{"formula": "non-crystalline Si0.51Ca0.49O0.868N0.428", "xc": "DFT (r2SCAN)", "remark": "a learned potential made the glass", "static dielectric constant ε_0": 10.7}